DFT results

MnFe$_{15}$P$_{64}$ [#5] | r²SCAN | atomic volume 14.1 Å³ per atom
Hf$_{2}$B$_{3}$ [#63] | DFT-LDA | shear modulus G 215 GPa | Young's modulus (Y) 498 GPa
Y$_{2}$ScS$_{3}$ [#164] | GGA-PBEsol | atomic volume 19.2 Å³ per atom
(10$\bar{2}$)-oriented SbTe$_{5}$ surface [#10] | r2SCAN+rVV10 (remark: perhaps lowered by a distortion) | surface energy 0.30 J m⁻²